Computed values

## amorphous ZrO2 on amorphous Al2O3, O atom (bonded to 3 Zr at 2.02 to 2.12 Å; 2.7 Å from the defect's centre; 4.3 Å into the amorphous ZrO2 from the interface) at an O vacancy (charge +1; spin moment 1 μB; 5.6 Å into the amorphous ZrO2 from the interface) in a stack
PBEsol ΔSCF on HSE06 geometries results
remark: atoms' shifts narrowly missed their lab check; one small model of the interface; includes a wider rearrangement of the stack
initial-state part of the O 1s shift (relative to the mean line inside the amorphous ZrO2 without the defect): -0.11 eV
final-state (screening) part of the O 1s shift (relative to the mean line inside the amorphous ZrO2 without the defect): -0.04 eV

## hydroxylated bixbyite In2O3(111), with 3.4 bridging OH per nm², surface O atom (bonded to In, and to W of the adsorbate; 0.6 Å above the adsorbate-free surface's top heavy atom) beside the adsorbed product of the step O-H* + WF6 → O-WF5* + HF, coverage 0.56 per nm²
r2SCAN ΔSCF on r2SCAN+rVV10 geometries results
remark: its lab check passed, but had no case like this; the product may have lower forms
initial-state part of the O 1s shift (relative to the substrate's own line): 1.92 eV

## β-Si3N4 (0001) with surface densities of 6.0 nm⁻² for NH2 and 6.0 nm⁻² for NH, O atom (in C5H13O2Si; bonded to C and Si; one of 2 alike) of the adsorbed product of the step N-H* + Si(nPr)(OMe)3 → N-Si(nPr)(OMe)2* + MeOH, 0.67 nm⁻² coverage
r2SCAN ΔSCF on r2SCAN+rVV10 geometries results
remark: not checked against measurements; the product may have lower forms
initial-state part of the O 1s shift (relative to O bonded to C and Si in gaseous Si(nPr)(OMe)3): -0.43 eV

## pristine (0001) facet of hexagonal-phase La2O3, surface O atom (bonded to 3 La, and to Si of the adsorbate; 0.6 Å above the adsorbate-free surface's top heavy atom) beside reacted SiHCl3 (split into Cl2HSi (on La and O) and Cl (on La)), 0.83 nm⁻² coverage
r2SCAN ΔSCF on r2SCAN+rVV10 geometries results
remark: its lab check passed, but had no case like this; the substrate's O line converged slowly; other products may be lower
initial-state part of the O 1s shift (relative to the substrate's own line): 1.64 eV

## clean Cu(111), O atom (bonded to C and Si; one of 2 alike) of intact adsorbed SiPh(OMe)3, 0.67 nm⁻² coverage
r2SCAN ΔSCF on r2SCAN+rVV10 geometries results
remark: not checked against measurements
initial-state part of the O 1s shift (relative to O bonded to C and Si in gaseous SiPh(OMe)3, after adding the adsorbate-free surface's work function): 1.77 eV

## pristine monoclinic ZrO2(-111), O atom (bonded to C, and to Zr of the surface; O-C 1.29 Å, O-surface Zr 2.16 Å) of intact adsorbed CoCp(CO)2, 0.75 nm⁻² coverage
r2SCAN ΔSCF on r2SCAN+rVV10 geometries results
remark: not checked against measurements
initial-state part of the O 1s shift (relative to O bonded to C in gaseous CoCp(CO)2): -1.51 eV

## o-Hf0.5Zr0.5O2(100) on a-SiO2, O atom (bonded to 1 Si at 1.63 Å, 1 Hf at 2.08 Å and 1 Zr at 2.34 Å; 3.2 Å from the defect's centre; at the interface) at an O vacancy with added F (charge 0; spin moment 1 μB; 0.7 Å into the orthorhombic Hf0.5Zr0.5O2 from the interface) in a stack
PBEsol ΔSCF on HSE06 geometries results
remark: atoms' shifts narrowly missed their lab check; one small model of the interface; the alloy is an ordered stand-in
initial-state part of the O 1s shift (relative to the mean line inside the orthorhombic Hf0.5Zr0.5O2 without the defect): -0.03 eV
final-state (screening) part of the O 1s shift (relative to the mean line inside the orthorhombic Hf0.5Zr0.5O2 without the defect): 0.50 eV

## (101) face of alpha-cristobalite SiO2 carrying 4.9 hydroxyls per square nanometre as single silanols, O atom (in C9H17N2O3Ti; bonded to 2 O) of the adsorbed product of the step O-Ti(C5H5)(NMe2)2* + O3 → O-Ti(NMe2)2(C5H5O3)* (earlier: TiCp(NMe2)3 binds at O-H and loses NMe2 as HNMe2), 0.61 nm⁻² coverage
r2SCAN ΔSCF on r2SCAN+rVV10 geometries results
remark: its lab check passed, but had no case like this; the product may have lower forms
initial-state part of the O 1s shift (relative to the substrate's own line): 3.07 eV

## clean, distorted cubic TaN(100) surface, O atom (bonded to C and Ti, and to Ta of the surface; one of 4 alike) of intact adsorbed Ti(OiPr)4, 0.65 nm⁻² coverage
r2SCAN ΔSCF on r2SCAN+rVV10 geometries results
remark: not checked against measurements; the thin slab distorts; the surface is metastable, as it has a lower form; the slab is probably too thin, so it may be 0.4 eV off
initial-state part of the O 1s shift (relative to O bonded to C and Ti in gaseous Ti(OiPr)4, after adding the adsorbate-free surface's work function): 0.91 eV

## clean anatase TiO2(101), O atom (bonded to H and O, and to Ti of the surface; donating an H bond to O) of intact adsorbed H2O2, 0.86 nm⁻² coverage
r2SCAN ΔSCF on r2SCAN+rVV10 geometries results
remark: not checked against measurements
initial-state part of the O 1s shift (relative to O bonded to H and O in gaseous H2O2): 1.27 eV

## bare β-Ga2O3(010), surface O atom (bonded to Mo of the adsorbate; 0.1 Å above the adsorbate-free surface's top heavy atom) beside intact adsorbed MoF6, coverage 0.73 per nm²
r2SCAN ΔSCF on r2SCAN+rVV10 geometries results
remark: its lab check passed, but had no case like this; the surface is metastable, as it has a lower form; partly dissociated, with a bond stretched by over 18%; at best metastable, as a reacted form is lower; a bond of the surface opens
initial-state part of the O 1s shift (relative to the substrate's own line): 1.10 eV

## wurtzite ZnO(10-10) hydroxylated to 3.0 terminal and 3.0 bridging OH plus 3.0 adsorbed H2O per nm², surface O atom (bonded to H, and to Mo of the adsorbate; donating an H bond to O; 2.3 Å above the adsorbate-free surface's top heavy atom) beside reacted MoO2Cl2 (split into ClHMoO3 (with OH from the slab, with no bond to the surface) and Cl (on Zn)), 0.75 nm⁻² coverage
r2SCAN ΔSCF on r2SCAN+rVV10 geometries results
remark: its lab check passed, but had no case like this; other products may be lower
initial-state part of the O 1s shift (relative to the substrate's own line): 0.85 eV